DFT results

formula & symmetry & system & theory & closest Ir···Ir contact [Å] & smallest separation between any iridium atom and its nearest molybdenum neighbour [Å] & closest Mo···Mo contact [Å] \\
\hline
molybdenum & Im-3m & random substitution of molybdenum by iridium, 3.0 per 100 lattice sites & DFT-PBEsol & 2.88 & 2.64 & 2.61 \\